DFT results

PBEsol+D3 predicts that a (10-11) slab of cesium nonachlorodibismuthate (Cs3Bi2Cl9) in P321 (t_film = 10.8 Å) has an electron affinity of 3.25 eV.

When Ta2O5 (phase not stated) is measured, the electron affinity is 3.2 eV. HSEsol gives a (001) slab of B-tantalum pentoxide in C2/c (t_film = 8.1 Å) an electron affinity of 5.08 eV.

DFT (LDA) gives a (010) slab of RbKSe5 in Cm (t_film = 16.8 Å) (remark: doubtful: the cells may differ in a second way, such as a distortion that only some of them made, so their differences needn't come from the stated change) an electron affinity of 3.56 eV.

GAM gives a (101) slab of silver tetraiodomercurate (Ag2HgI4) in I-42m (t_film = 11.3 Å) an electron affinity of 4.09 eV.

HSE12s gives the (11-20) surface of KScSe2 in R3m (5.9 Å film) an electron affinity of 2.44 eV.

DFT (PBEsol) gives a (010) slab of Mg2Cd3STe4 in Cm (t_film = 4.5 Å) an electron affinity of 3.34 eV.

hybrid DFT (HSE06) predicts that the (100) surface of Cd2Zn3S4Se in I-4m2 (7.9 Å film) has an electron affinity of 3.56 eV.

DFT (LDA) gives the (001) surface of PbTe2 in Pa-3 (15.3 Å film) an electron affinity of 4.02 eV.

HSE06+D3 gives a sheet of CdI2-type CaI2 in P-3m1 (2 layers) an electron affinity of 2.42 eV.

r2SCAN+rVV10 predicts that a (11-20) slab of potassium hydrosulfide (KHS) in R3m (t_film = 12.3 Å) has an electron affinity of 1.45 eV.

HSE12 predicts that a (100) slab of YCuO3 in Pnma (t_film = 12.4 Å) has an electron affinity of 4.93 eV.

HSE12 gives a Co atom occupying a Fe lattice site in a sheet of YFeF6 (with 16.7% cobalt) an electron affinity of 6.22 eV.

DFT (PBEsol) predicts that a (11-20) slab of ScCuOS in R-3m (t_film = 5.4 Å) has an electron affinity of 3.52 eV.

hybrid DFT (HSE06) gives a (010) slab of FeBi2F8 in C2/m (t_film = 7.3 Å) an electron affinity of 2.93 eV.

hybrid DFT (HSE06) gives the (001) surface of YCuS2 in P212121 (18.5 Å film) an electron affinity of 4.11 eV.

hybrid DFT (HSE06) predicts that a (100) slab of strontium peroxide (SrO2) in Cmcm (t_film = 10.3 Å) has an electron affinity of 1.08 eV.

DFT (PBEsol) gives a film with its surfaces parallel to the (110) planes of Fr2Se (t ≈ 15 Å, outermost Fr atoms replaced with Cs) an electron affinity of 1.82 eV.

DFT (PBEsol) gives a (11-20) slab of FrYO2 in P63/mmc (t_film = 5.3 Å) an electron affinity of 1.38 eV.

HSE12s predicts that a (001) slab of beryllium diphosphide (BeP2) in P21/c (t_film = 10.3 Å) has an electron affinity of 4.83 eV.

DFT (LDA) predicts that a (010) slab of BiAlTe3 in P21/m (t_film = 12.4 Å) has an electron affinity of 4.33 eV.

HISS gives a (10-11) slab of SrMn2F6 in P-31m (t_film = 3.5 Å) an electron affinity of 1.85 eV.

DFT (PBEsol) gives a (100) slab of Ag2HgGeSe4 in I-42m (t_film = 14.7 Å) an electron affinity of 5.29 eV.

rVV10 gives a sheet of SrS2O6 in R3 (2 layers) an electron affinity of 3.02 eV.

DFT (r2SCAN) predicts that a (110) slab of Ag2SnTiS4 in Pmn21 (t_film = 10.5 Å) has an electron affinity of 4.11 eV.